{"compound": "wurtzite-phase Al0.67Sc0.33N (0001) layer between two grounded Ti-terminated TiN (111) contacts", "system": "8 cation planes thick, ordered alloy with zigzag chains of the rarer cation, at +1% biaxial strain, rock-salt TiN strained to fit the film, abrupt single-domain model, planes counted from the interface that the polarization points away from", "method": "r2SCAN+rVV10", "remark": "not checked against measurements", "local density of states at the Fermi energy in cation plane 1 [per eV per cation]": 0.056, "local density of states at the Fermi energy in cation plane 2 [per eV per cation]": 0.0077, "local density of states at the Fermi energy in cation plane 3 [per eV per cation]": 0.00075, "local density of states at the Fermi energy in cation plane 4 [per eV per cation]": 0.00010, "local density of states at the Fermi energy in cation plane 5 [per eV per cation]": 0.00024, "local density of states at the Fermi energy in cation plane 6 [per eV per cation]": 0.00097}
{"compound": "Pt(001)/P4mm-PbTiO3(001)/Pt(001) junction in short circuit", "system": "9 cation planes thick, ending in PbO, fcc Pt strained to fit the film, abrupt single-domain model, planes counted from the interface that the polarization points away from", "method": "r2SCAN+rVV10", "remark": "not checked against measurements", "local density of states at the Fermi energy in cation plane 1 [per eV per cation]": 0.13, "local density of states at the Fermi energy in cation plane 2 [per eV per cation]": 0.034, "local density of states at the Fermi energy in cation plane 3 [per eV per cation]": 0.0048, "local density of states at the Fermi energy in cation plane 4 [per eV per cation]": 0.0013, "local density of states at the Fermi energy in cation plane 5 [per eV per cation]": 0.00020, "local density of states at the Fermi energy in cation plane 6 [per eV per cation]": 0.00057}
{"compound": "MFM capacitor at V = 0 (film: Pca21 Hf0.5Zr0.5O2 (111), both electrodes: Ru (0001))", "system": "6 cation planes thick, ordered alloy, hcp Ru strained to fit the film, abrupt single-domain model, polarization counted from cubic fluorite, polarized from bottom to top, with one added H atom in the top electrode, one per 45 Å², neutral cell, planes counted from the interface that the polarization points away from", "method": "r2SCAN+rVV10", "remark": "not checked against measurements", "local density of states at the Fermi energy in cation plane 1 [per eV per cation]": 0.090, "local density of states at the Fermi energy in cation plane 2 [per eV per cation]": 0.0053, "local density of states at the Fermi energy in cation plane 3 [per eV per cation]": 0.00026, "local density of states at the Fermi energy in cation plane 4 [per eV per cation]": 0.00031, "local density of states at the Fermi energy in cation plane 5 [per eV per cation]": 0.0061, "local density of states at the Fermi energy in cation plane 6 [per eV per cation]": 0.11}
{"compound": "a shorted capacitor of wurtzite GaN (0001) between Mo(110) electrodes", "system": "8 cation planes thick, bcc Mo strained to fit the film, abrupt single-domain model, planes counted from the interface that the polarization points away from", "method": "r2SCAN+rVV10", "remark": "not checked against measurements", "local density of states at the Fermi energy in cation plane 1 [per eV per cation]": 0.025, "local density of states at the Fermi energy in cation plane 2 [per eV per cation]": 0.0021, "local density of states at the Fermi energy in cation plane 3 [per eV per cation]": 0.00029, "local density of states at the Fermi energy in cation plane 4 [per eV per cation]": 6.9e-05, "local density of states at the Fermi energy in cation plane 5 [per eV per cation]": 0.00023, "local density of states at the Fermi energy in cation plane 6 [per eV per cation]": 0.0017}
{"compound": "a shorted capacitor of tetragonal (P4mm) PbZr0.5Ti0.5O3 (001) between SrO-ended SrRuO3(001) electrodes", "system": "17 cation planes thick, ending in (Zr,Ti)O2, ordered alloy, cubic perovskite SrRuO3 strained to fit the film, abrupt single-domain model, planes counted from the interface that the polarization points away from", "method": "r2SCAN+rVV10", "remark": "not checked against measurements", "local density of states at the Fermi energy in cation plane 1 [per eV per cation]": 0.014, "local density of states at the Fermi energy in cation plane 2 [per eV per cation]": 0.0017, "local density of states at the Fermi energy in cation plane 3 [per eV per cation]": 0.00021, "local density of states at the Fermi energy in cation plane 4 [per eV per cation]": 4.5e-05, "local density of states at the Fermi energy in cation plane 5 [per eV per cation]": 5.7e-06, "local density of states at the Fermi energy in cation plane 6 [per eV per cation]": 2e-06}
{"compound": "MFM capacitor at V = 0 (film: Pca21 Hf0.5Zr0.5O2 (001), both electrodes: Mo (110))", "system": "8 cation planes thick, ordered alloy, at +2% biaxial strain, bcc Mo strained to fit the film, abrupt single-domain model, polarization counted from cubic fluorite, planes counted from the interface that the polarization points away from", "method": "r2SCAN+rVV10", "remark": "not checked against measurements", "local density of states at the Fermi energy in cation plane 1 [per eV per cation]": 0.10, "local density of states at the Fermi energy in cation plane 2 [per eV per cation]": 0.0064, "local density of states at the Fermi energy in cation plane 3 [per eV per cation]": 0.00035, "local density of states at the Fermi energy in cation plane 4 [per eV per cation]": 3.6e-05, "local density of states at the Fermi energy in cation plane 5 [per eV per cation]": 7.5e-05, "local density of states at the Fermi energy in cation plane 6 [per eV per cation]": 0.00099}
{"compound": "wurtzite-phase AlN (0001) layer between two grounded Hf-terminated HfN (111) contacts", "system": "8 cation planes thick, rock-salt HfN strained to fit the film, abrupt single-domain model, planes counted from the interface that the polarization points away from", "method": "r2SCAN+rVV10", "remark": "not checked against measurements", "local density of states at the Fermi energy in cation plane 1 [per eV per cation]": 0.012, "local density of states at the Fermi energy in cation plane 2 [per eV per cation]": 0.0012, "local density of states at the Fermi energy in cation plane 3 [per eV per cation]": 8.5e-05, "local density of states at the Fermi energy in cation plane 4 [per eV per cation]": 1.4e-05, "local density of states at the Fermi energy in cation plane 5 [per eV per cation]": 5.3e-05, "local density of states at the Fermi energy in cation plane 6 [per eV per cation]": 0.00050}
{"compound": "tetragonal PbZr0.5Ti0.5O3(001) film (space group P4mm) between two short-circuited NiO2-terminated LaNiO3(001) electrodes", "system": "17 cation planes thick, ending in PbO, ordered alloy, cubic perovskite LaNiO3 strained to fit the film, abrupt single-domain model, planes counted from the interface that the polarization points away from", "method": "r2SCAN+rVV10", "remark": "not checked against measurements; the electrode is strained by up to 5.1%", "local density of states at the Fermi energy in cation plane 1 [per eV per cation]": 0.34, "local density of states at the Fermi energy in cation plane 2 [per eV per cation]": 0.024, "local density of states at the Fermi energy in cation plane 3 [per eV per cation]": 0.039, "local density of states at the Fermi energy in cation plane 4 [per eV per cation]": 0.0028, "local density of states at the Fermi energy in cation plane 5 [per eV per cation]": 0.0048, "local density of states at the Fermi energy in cation plane 6 [per eV per cation]": 0.00033}
{"compound": "a shorted capacitor of tetragonal (P4mm) PbTiO3 (001) between Co-ended CoAl(001) electrodes", "system": "17 cation planes thick, ending in PbO, CsCl-type CoAl strained to fit the film, abrupt single-domain model, planes counted from the interface that the polarization points away from", "method": "r2SCAN+rVV10", "remark": "not checked against measurements", "local density of states at the Fermi energy in cation plane 1 [per eV per cation]": 0.17, "local density of states at the Fermi energy in cation plane 2 [per eV per cation]": 0.061, "local density of states at the Fermi energy in cation plane 3 [per eV per cation]": 0.0096, "local density of states at the Fermi energy in cation plane 4 [per eV per cation]": 0.0027, "local density of states at the Fermi energy in cation plane 5 [per eV per cation]": 0.00046, "local density of states at the Fermi energy in cation plane 6 [per eV per cation]": 0.00014}
{"compound": "V(001)/P4mm-BaTiO3(001)/V(001) junction in short circuit", "system": "17 cation planes thick, ending in TiO2, bcc V strained to fit the film, abrupt single-domain model, planes counted from the interface that the polarization points away from", "method": "r2SCAN+rVV10", "remark": "not checked against measurements; the electrode is strained by up to 5.9%", "local density of states at the Fermi energy in cation plane 1 [per eV per cation]": 1.1, "local density of states at the Fermi energy in cation plane 2 [per eV per cation]": 0.0089, "local density of states at the Fermi energy in cation plane 3 [per eV per cation]": 0.12, "local density of states at the Fermi energy in cation plane 4 [per eV per cation]": 0.0013, "local density of states at the Fermi energy in cation plane 5 [per eV per cation]": 0.031, "local density of states at the Fermi energy in cation plane 6 [per eV per cation]": 0.00042}
{"compound": "(001)-oriented ferroelectric KNbO3 film (P4mm) sandwiched between short-circuited ruthenium-terminated RuAl(001) electrodes", "system": "17 cation planes thick, ending in KO, CsCl-type RuAl strained to fit the film, abrupt single-domain model, planes counted from the interface that the polarization points away from", "method": "r2SCAN+rVV10", "remark": "not checked against measurements; the electrode is strained by up to 5.8%", "local density of states at the Fermi energy in cation plane 1 [per eV per cation]": 0.034, "local density of states at the Fermi energy in cation plane 2 [per eV per cation]": 0.088, "local density of states at the Fermi energy in cation plane 3 [per eV per cation]": 0.0014, "local density of states at the Fermi energy in cation plane 4 [per eV per cation]": 0.0088, "local density of states at the Fermi energy in cation plane 5 [per eV per cation]": 9.3e-05, "local density of states at the Fermi energy in cation plane 6 [per eV per cation]": 0.0017}
{"compound": "metal–ferroelectric–metal stack (P4mm KNbO3 (001) film, TiC (001) electrodes, short-circuited)", "system": "16 cation planes thick, ending in NbO2 below and KO above, rock-salt TiC strained to fit the film, abrupt single-domain model, polarized toward the top interface, planes counted from the interface that the polarization points away from", "method": "r2SCAN+rVV10", "remark": "not checked against measurements; the electrode is strained by up to 8.1%", "local density of states at the Fermi energy in cation plane 1 [per eV per cation]": 0.065, "local density of states at the Fermi energy in cation plane 2 [per eV per cation]": 0.00070, "local density of states at the Fermi energy in cation plane 3 [per eV per cation]": 0.0090, "local density of states at the Fermi energy in cation plane 4 [per eV per cation]": 0.00012, "local density of states at the Fermi energy in cation plane 5 [per eV per cation]": 0.0072, "local density of states at the Fermi energy in cation plane 6 [per eV per cation]": 0.00025}
{"compound": "V(001)/P4mm-PbTiO3(001)/V(001) junction in short circuit", "system": "16 cation planes thick, ending in TiO2 below and PbO above, bcc V strained to fit the film, abrupt single-domain model, polarized away from the top interface, planes counted from the interface that the polarization points away from", "method": "r2SCAN+rVV10", "remark": "not checked against measurements; the electrode is strained by up to 7.9%", "local density of states at the Fermi energy in cation plane 1 [per eV per cation]": 0.089, "local density of states at the Fermi energy in cation plane 2 [per eV per cation]": 0.28, "local density of states at the Fermi energy in cation plane 3 [per eV per cation]": 0.0080, "local density of states at the Fermi energy in cation plane 4 [per eV per cation]": 0.17, "local density of states at the Fermi energy in cation plane 5 [per eV per cation]": 0.0025, "local density of states at the Fermi energy in cation plane 6 [per eV per cation]": 0.18}
{"compound": "tetragonal BaTiO3(001) film (space group P4mm) between two short-circuited RuO2-terminated SrRuO3(001) electrodes", "system": "17 cation planes thick, ending in BaO, cubic perovskite SrRuO3 strained to fit the film, abrupt single-domain model, with Sr in place of all the outermost cations at its top interface, polarized toward the top interface, planes counted from the interface that the polarization points away from", "method": "r2SCAN+rVV10", "remark": "not checked against measurements", "local density of states at the Fermi energy in cation plane 1 [per eV per cation]": 0.025, "local density of states at the Fermi energy in cation plane 2 [per eV per cation]": 0.026, "local density of states at the Fermi energy in cation plane 3 [per eV per cation]": 0.00094, "local density of states at the Fermi energy in cation plane 4 [per eV per cation]": 0.0011, "local density of states at the Fermi energy in cation plane 5 [per eV per cation]": 2e-05, "local density of states at the Fermi energy in cation plane 6 [per eV per cation]": 6e-05}
{"compound": "a shorted capacitor of tetragonal (P4mm) PbTiO3 (001) between Rh-ended RhAl(001) electrodes", "system": "17 cation planes thick, ending in TiO2, CsCl-type RhAl strained to fit the film, abrupt single-domain model, planes counted from the interface that the polarization points away from", "method": "r2SCAN+rVV10", "remark": "not checked against measurements; the electrode is strained by up to 7.8%", "local density of states at the Fermi energy in cation plane 1 [per eV per cation]": 0.12, "local density of states at the Fermi energy in cation plane 2 [per eV per cation]": 0.0092, "local density of states at the Fermi energy in cation plane 3 [per eV per cation]": 0.0045, "local density of states at the Fermi energy in cation plane 4 [per eV per cation]": 0.00023, "local density of states at the Fermi energy in cation plane 5 [per eV per cation]": 0.00013, "local density of states at the Fermi energy in cation plane 6 [per eV per cation]": 5.6e-06}
{"compound": "(0001)-oriented wurtzite Ga0.67Sc0.33N between shorted (111)-oriented aluminum electrodes", "system": "8 cation planes thick, ordered alloy with zigzag chains of the rarer cation, fcc Al strained to fit the film, single domain, planes counted from the interface that the polarization points away from", "method": "r2SCAN+rVV10", "remark": "not checked against measurements; an electrode reconstructed; an interface reacted", "local density of states at the Fermi energy in cation plane 1 [per eV per cation]": 0.26, "local density of states at the Fermi energy in cation plane 2 [per eV per cation]": 0.024, "local density of states at the Fermi energy in cation plane 3 [per eV per cation]": 0.0020, "local density of states at the Fermi energy in cation plane 4 [per eV per cation]": 0.00034, "local density of states at the Fermi energy in cation plane 5 [per eV per cation]": 0.00021, "local density of states at the Fermi energy in cation plane 6 [per eV per cation]": 0.0018}
{"compound": "shorted Hf0.5Zr0.5O2-based FeCAP (Pca21 phase, (001) orientation) with Rh(001) electrodes", "system": "8 cation planes thick, ordered alloy, fcc Rh strained to fit the film, abrupt single-domain model, polarization counted from cubic fluorite, planes counted from the interface that the polarization points away from", "method": "r2SCAN+rVV10", "remark": "not checked against measurements; the electrode is strained by up to 6.2%; an electrode reconstructed", "local density of states at the Fermi energy in cation plane 1 [per eV per cation]": 0.046, "local density of states at the Fermi energy in cation plane 2 [per eV per cation]": 0.0023, "local density of states at the Fermi energy in cation plane 3 [per eV per cation]": 0.00016, "local density of states at the Fermi energy in cation plane 4 [per eV per cation]": 1.5e-05, "local density of states at the Fermi energy in cation plane 5 [per eV per cation]": 4e-05, "local density of states at the Fermi energy in cation plane 6 [per eV per cation]": 0.00050}
{"compound": "wurtzite-phase GaN (0001) layer between two grounded Hf-terminated HfN (111) contacts", "system": "8 cation planes thick, rock-salt HfN strained to fit the film, single domain, planes counted from the interface that the polarization points away from", "method": "r2SCAN+rVV10", "remark": "not checked against measurements; an interface reacted", "local density of states at the Fermi energy in cation plane 1 [per eV per cation]": 0.10, "local density of states at the Fermi energy in cation plane 2 [per eV per cation]": 0.011, "local density of states at the Fermi energy in cation plane 3 [per eV per cation]": 0.0013, "local density of states at the Fermi energy in cation plane 4 [per eV per cation]": 0.00037, "local density of states at the Fermi energy in cation plane 5 [per eV per cation]": 0.00091, "local density of states at the Fermi energy in cation plane 6 [per eV per cation]": 0.0047}
{"compound": "(0001)-oriented wurtzite Al0.67Sc0.33N between shorted (001)-oriented vanadium electrodes", "system": "8 cation planes thick, ordered alloy with zigzag chains of the rarer cation, bcc V strained to fit the film, single domain, planes counted from the interface that the polarization points away from", "method": "r2SCAN+rVV10", "remark": "not checked against measurements; the electrode is strained by up to 5.4%; an interface reacted", "local density of states at the Fermi energy in cation plane 1 [per eV per cation]": 0.055, "local density of states at the Fermi energy in cation plane 2 [per eV per cation]": 0.0053, "local density of states at the Fermi energy in cation plane 3 [per eV per cation]": 0.00072, "local density of states at the Fermi energy in cation plane 4 [per eV per cation]": 0.00027, "local density of states at the Fermi energy in cation plane 5 [per eV per cation]": 0.0010, "local density of states at the Fermi energy in cation plane 6 [per eV per cation]": 0.0057}
{"compound": "a shorted capacitor of polar (Pca21) Hf0.5Zr0.5O2 (001) between Pt(110) electrodes", "system": "8 cation planes thick, ordered alloy, fcc Pt strained to fit the film, abrupt single-domain model, polarization counted from cubic fluorite, polarized from bottom to top, with one O vacancy in the outermost layer at the bottom interface, one per 79 Å², neutral cell, planes counted from the interface that the polarization points away from", "method": "r2SCAN+rVV10", "remark": "not checked against measurements; the electrode is strained by up to 5.7%; an electrode reconstructed", "local density of states at the Fermi energy in cation plane 1 [per eV per cation]": 0.034, "local density of states at the Fermi energy in cation plane 2 [per eV per cation]": 0.0027, "local density of states at the Fermi energy in cation plane 3 [per eV per cation]": 0.00019, "local density of states at the Fermi energy in cation plane 4 [per eV per cation]": 1.4e-05, "local density of states at the Fermi energy in cation plane 5 [per eV per cation]": 2.1e-05, "local density of states at the Fermi energy in cation plane 6 [per eV per cation]": 0.00028}
{"compound": "Al(001)/P4mm-BaTiO3(001)/Al(001) junction in short circuit", "system": "17 cation planes thick, ending in TiO2, fcc Al strained to fit the film, abrupt single-domain model, planes counted from the interface that the polarization points away from", "method": "r2SCAN+rVV10", "remark": "not checked against measurements", "local density of states at the Fermi energy in cation plane 1 [per eV per cation]": 1.1, "local density of states at the Fermi energy in cation plane 2 [per eV per cation]": 0.013, "local density of states at the Fermi energy in cation plane 3 [per eV per cation]": 0.43, "local density of states at the Fermi energy in cation plane 4 [per eV per cation]": 0.0044, "local density of states at the Fermi energy in cation plane 5 [per eV per cation]": 0.24, "local density of states at the Fermi energy in cation plane 6 [per eV per cation]": 0.0028}